Simulation summary

Q: What does r2SCAN+rVV10 with HSE06 band edges give for a bilayer with BiBrTe on top of ZrNBr?
A: The conduction band offset Ec(BiBrTe) − Ec(ZrNBr) is -0.183 eV.